Computed values

Formula  Symmetry  System  Theory  Remark  Result
CaCuP  P6<sub>3</sub>/mmc  neutral missing calcium atom (V<sub>Ca</sub>), 24-atom cell  WC  -  density of states within about 0.4 eV of the Fermi level 0.239 states/eV per atom
ordered Hf<sub>0.25</sub>Ti<sub>0.75</sub>Si  Pm  -  revTPSS  -  density of states within about 0.4 eV of the Fermi level 0.367 states/eV per atom
AgZn<sub>2</sub>  P6<sub>3</sub>/mmc  -  r2SCAN+rVV10  doubtful: the k-mesh, or the interpolation on it, may be too coarse  density of states within about 0.4 eV of the Fermi level 0.197 states/eV per atom
MoVS<sub>4</sub>  P-3m1  substitutional aluminum on the vanadium site (Al<sub>V</sub>), 16.7% Al  PBE+D3(BJ)  -  density of states within about 0.4 eV of the Fermi level 0.311 states/eV per atom; spin polarisation near the Fermi level 4.34 %; net spin moment of the cell 3.418 μB; largest spin moment on one atom 0.714 μB
Si2CGe  R3m  -  DFT (r2SCAN)  -  density of states within about 0.4 eV of the Fermi level 0.133 states/eV per atom
WNbTe4  -  neutral missing Te atom (v_Te) (next to 1 Nb and 2 W) in a sheet, simulation box of 36 atoms  r2SCAN+D3(BJ)  -  density of states within about 0.4 eV of the Fermi level 0.447 states/eV per atom
ordered Sn<sub>0.125</sub>Ge<sub>0.875</sub>  Amm2  -  DFT (PBE)  -  density of states within about 0.4 eV of the Fermi level 0.080 states/eV per atom
ZnSnAs<sub>2</sub>  R3m  neutral antisite zinc on the arsenic sublattice (Zn<sub>As</sub>) (next to 1 Sn and 3 Zn), 28-atom cell  revTPSS  -  density of states within about 0.4 eV of the Fermi level 0.217 states/eV per atom
MnGa<sub>4</sub>  Im-3m  neutral interstitial carbon atom (C<sub>i</sub>), 30-atom cell  DFT (PBEsol)  -  density of states within about 0.4 eV of the Fermi level 0.347 states/eV per atom; spin polarisation near the Fermi level 2.32 %; net spin moment of the cell 0.246 μB; largest spin moment on one atom 0.921 μB
orthorhombic PtSi  Pnma  -  DFT (PBEsol)  -  density of states within about 0.4 eV of the Fermi level 0.244 states/eV per atom
NbSiAs  P4/nmm  substitutional bismuth on the arsenic site (Bi<sub>As</sub>), 1 in 8  SCAN  -  density of states within about 0.4 eV of the Fermi level 0.232 states/eV per atom
pyrite-type SiP<sub>2</sub>  Pa-3  -  DFT (r2SCAN)  -  density of states within about 0.4 eV of the Fermi level 0.106 states/eV per atom